First-principles data

1. amorphous indium gallium zinc oxide with an atomic ratio of In:Ga:Zn = 2:1:1, O atom (bonded to 2 In and 2 Zn; 3.09 Å from the defect) at interstitial H (charge -1; as H on metal; nearest metals Zn at 1.6 Å, In at 2.0 Å, In at 2.4 Å, Zn at 2.8 Å and Ga at 3.7 Å): HSE06 on r2SCAN geometries (remark: such values missed their lab check; a learned potential made the glass; usually not the lowest form at this charge; includes a lasting rearrangement of the glass) ¹⁷O quadrupole coupling C_Q (eQV_zz/h) -2.50 MHz
2. Cu interstitial in a-GeSe, charge state q = 0, lowest-energy site per supercell, averaged over supercells: DFT (r2SCAN) (remark: this method missed its lab check; a learned potential made the glass; charge or spin leaves the guest in some cells; an electronic state is unsure) distance between Cu and the closest atom 2.34 Å
3. gaseous FCN⁻, doublet, anion of: cyanogen fluoride: ωB97X-D3(BJ) zero-point energy 0.170 eV
4. gas-phase reaction HfEt2 → HfEt + Et: PBE0-D3(BJ) Hf-C bond distance to the departing ligand in the reactant complex 2.164 Å, overall Wiberg-Mayer bond order between the leaving ligand and the rest of the complex 0.91, relaxed bond stiffness (inverse compliance) of the bond being cleaved 194 N/m, Bader fragment charge of the leaving ligand before dissociation -0.57 e, electronic bond dissociation energy without fragment relaxation 328 kJ mol⁻¹